When carbon dioxide (CO2) [Cmce, orthorhombic] (P = 2 GPa) is calculated with r2SCAN+rVV10 (remark: doubtful), the change in volume is -11.00 %.